Calculated properties

Crystal	Method	Remark	Harmonic free energy of adsorption at 10 Pa (200 °C) [eV]	Harmonic free energy of adsorption at 10 Pa (300 °C) [eV]	Harmonic free energy of adsorption at 10 Pa (400 °C) [eV]
CH3Cl_ads on ruthenium (0001)	rev-vdW-DF2	this method missed its lab check on binding energies	0.44	0.66	0.87
Al(CH3)I2_ads on molybdenum (110)	rev-vdW-DF2	this method missed its lab check on binding energies; a bond is so stretched that an adsorbate may be little more than its pieces; a pose with a barely broken bond is lower; some starts fell apart, so it may be short-lived	-2.77	-2.50	-2.22